At the r²SCAN level, the (0 1 0) monoclinic Sc6SiSe3S2 surface (C2/m, #12) (5.6-Å-thick slab) shows a mean nearest-neighbour (NN) spacing of 2.604 Å, a film thickness t from the outermost nuclear positions of 4.053 Å and a minimum nearest-neighbour distance of 2.510 Å. According to GGA-PBEsol, the (1 0 0) tetragonal AgCeAs2 surface (P4/nmm, #129) (6.1-Å-thick slab) has a mean nearest-neighbour (NN) spacing of 2.738 Å, a film thickness t from the outermost nuclear positions of 4.077 Å and a minimum nearest-neighbour distance of 2.579 Å. At the HSE level, the (0 1 0) monoclinic CdMgTe2 surface (Cm, #8) (9.2-Å-thick slab) shows a mean nearest-neighbour (NN) spacing of 2.762 Å, a film thickness t from the outermost nuclear positions of 7.367 Å and a minimum nearest-neighbour distance of 2.734 Å. According to r²SCAN, the (1 0 0) tetragonal Pt4Sr2Si3 surface (I-4m2, #119) (6.2-Å-thick slab) has a mean nearest-neighbour (NN) spacing of 2.567 Å, a film thickness t from the outermost nuclear positions of 4.548 Å and a minimum nearest-neighbour distance of 2.347 Å. At the HSE level, the (1 1 0) tetragonal Sn2Pb3S3Se2 surface (I4mm, #107) (8.9-Å-thick slab) shows a mean nearest-neighbour (NN) spacing of 2.746 Å, a film thickness t from the outermost nuclear positions of 5.994 Å and a minimum nearest-neighbour distance of 2.555 Å. At the r²SCAN level, the (010) surface of VAu (P21/m) (4.1 Å film) shows a mean nearest-neighbour (NN) spacing of 2.477 Å, a film thickness t from the outermost nuclear positions of 2.915 Å and a minimum nearest-neighbour distance of 2.113 Å. At the r²SCAN level, the (001) surface of HfTiN2 (I41/amd) (6.5 Å film) shows a mean nearest-neighbour (NN) spacing of 2.133 Å, a film thickness t from the outermost nuclear positions of 4.538 Å and a minimum nearest-neighbour distance of 2.052 Å. At the r²SCAN level, the (1 1 0) tetragonal ZnNi2V surface (P4/mmm, #123) (5.4-Å-thick slab) shows a mean nearest-neighbour (NN) spacing of 2.472 Å, a film thickness t from the outermost nuclear positions of 3.948 Å and a minimum nearest-neighbour distance of 2.457 Å.